DFT results

Task: estimate the r²SCAN+rVV10 result for the reaction O-H* + SiH3Cl → O-SiH3* + HCl on OH-terminated amorphous SiO2 (4.1 OH nm⁻²) (in-plane cell area 1.45 nm²) (remark: one patch of a glass that a learned potential made; the reference surface relaxed to a lower form; the slab has a lower form).
Answer: H-Cl distance at the transition state (a bond that the reaction forms) 2.31 Å, Si-O distance at the transition state (a bond that the reaction forms) 1.98 Å, O-H distance at the transition state (a bond that the reaction breaks) 0.97 Å, Si-Cl distance at the transition state (a bond that the reaction breaks) 2.35 Å, lower bound on the transition state's imaginary frequency 109 cm-1 and zero-point correction to the transition-state energy (relative to the separated reactants) 0.05 eV

Task: estimate the r²SCAN+rVV10 result for the reaction Si-H* + BCl3 → Si-BCl2* + HCl (ligand exchange on a hydrogen-ended surface) on H-terminated Si(111) (one H per surface Si atom) (A_cell = 1.15 nm²).
Answer: H-Cl distance at the transition state (a bond that the reaction forms) 1.60 Å, B-Si distance at the transition state (a bond that the reaction forms) 2.19 Å, Si-H distance at the transition state (a bond that the reaction breaks) 1.88 Å, B-Cl distance at the transition state (a bond that the reaction breaks) 2.32 Å and lower bound on the transition state's imaginary frequency 698 cm-1